Computed values

Compound & Case & Theory & Remark & Result \\
\hline
splitting of surface-bound SiH₃N(CH₃)₂ into adsorbed SiH₂N(CH₃)₂ and one hydrogen adatom on the silicon-terminated (110) face of Mo₃Si precovered with 8.9 chlorine atoms per square nanometer & lateral cell area: 1.35 nm² & rev-vdW-DF2 & this method missed its lab check on clean surfaces' barriers; the layer rearranges into a higher form than its reference, and a lower one may exist & activation energy from the adsorbed reactant 1.61 eV; apparent activation barrier, referenced to the gas-phase reactant 1.18 eV \\
amorphous phase of GeS₂ & reaction S-S + CH3OH → S-OCH3 + H-S of one molecule with one S-S bond, at one 2.06 Å bond picked as typical, with the attacked S bonded to 1 S and 1 Ge, and the leaving S to 2 S at an angle of 107° to the bond & PBE0-D3(BJ) on r2SCAN+rVV10 geometries & the same calculation in r2SCAN+rVV10 missed its lab check on reaction energies; a learned potential made the glass & ΔE_rxn (vs. free molecule + empty glass, negative = favourable) 0.70 eV \\